## Tl2Cr2TeSe6 [C2/m, No. 12]
r2SCAN+rVV10 results
magnitude of ms(Cr) with SOC: 2.94 μB
net spin magnetic moment including spin–orbit interaction: 5.99 μB per formula unit

## Ba3Fe2HfO9 [P-3m1]
r2SCAN+U results
magnitude of ms(Fe) with SOC: 3.58 μB
net spin magnetic moment including spin–orbit interaction: 8.00 μB per formula unit

## HfNiRhPt [Pmmm, No. 47]
DFT-r2SCAN results
magnitude of ms(Ni) with SOC: 0.53 μB
magnitude of ms(Rh) with SOC: 0.21 μB
net spin magnetic moment including spin–orbit interaction: 0.65 μB per formula unit

## KMnBi [P4/nmm, No. 129]
r2SCAN+rVV10 results
magnitude of ms(Mn) with SOC: 4.34 μB

## V3TeI4Br3 [P1, No. 1]
r2SCAN+U+rVV10 results
magnitude of ms(Te) with SOC: 0.17 μB
net spin magnetic moment including spin–orbit interaction: 6.04 μB per formula unit

## NaPdUS3 [Cmcm, No. 63]
DFT-r2SCAN results
magnitude of ms(U) with SOC: 1.26 μB

## CsKPaF6 [P-31c, No. 163]
DFT-r2SCAN results
magnitude of ms(Pa) with SOC: 0.74 μB
net spin magnetic moment including spin–orbit interaction: 0.95 μB per formula unit

## Tl2BaPaSe4 [P2/m]
r2SCAN+rVV10 results
magnitude of ms(Pa) with SOC: 0.76 μB
net spin magnetic moment including spin–orbit interaction: 0.91 μB per formula unit

## V2MoPt8 [C2/m, No. 12]
DFT-r2SCAN results
magnitude of ms(V) with SOC: 1.25 μB

## GdPd2Au3 [Imm2, No. 44]
DFT-r2SCAN results
magnitude of ms(Gd) with SOC: 7.02 μB
net spin magnetic moment including spin–orbit interaction: 7.03 μB per formula unit

## YbTaO4 [P2/c]
DFT-r2SCAN results
magnitude of ms(Yb) with SOC: 0.87 μB
net spin magnetic moment including spin–orbit interaction: 0.92 μB per formula unit

## LiTl3U2Se6 [C2/m, No. 12]
r2SCAN+rVV10 results
magnitude of ms(U) with SOC: 1.87 μB
net spin magnetic moment including spin–orbit interaction: 3.77 μB per formula unit

## Ag2PbFeF8 [P2/m, No. 10]
r2SCAN+U results
magnitude of ms(Ag) with SOC: 0.31 μB
magnitude of ms(Fe) with SOC: 4.07 μB
net spin magnetic moment including spin–orbit interaction: 4.02 μB per formula unit

## Ti2WO6 [C2/m]
r2SCAN+U results
magnitude of ms(W) with SOC: 0.91 μB
net spin magnetic moment including spin–orbit interaction: 1.95 μB per formula unit

## WCoSi [Pnma, No. 62]
DFT-r2SCAN results
magnitude of ms(Co) with SOC: 0.37 μB

## GdOsB2 [Pnma]
DFT-r2SCAN results
magnitude of ms(Gd) with SOC: 6.94 μB
net spin magnetic moment including spin–orbit interaction: 6.86 μB per formula unit